First-principles data

Within r2SCAN+rVV10, an SnS-type monolayer of SiGeSeTe (Si and Te above, Ge and Se below) (in a form that is relaxed from a start with the two planes slid opposite ways, and the metals close together between the chalcogens, on the polar form's lattice) (remark: not checked against measurements; the gap closes away from the polar form, so it's sensitive to the k-mesh) is found to have an E_tot w.r.t. the polar form of -358.20 meV per 4-atom cell.

Within r2SCAN+rVV10, an SnS-type monolayer of Pb2STe (Pb and S above, Pb and Te below) (in a form with the polar displacement along the diagonal, on its own relaxed lattice) (remark: not checked against measurements) is found to have an E_tot w.r.t. the polar form of 14.66 meV per 4-atom cell.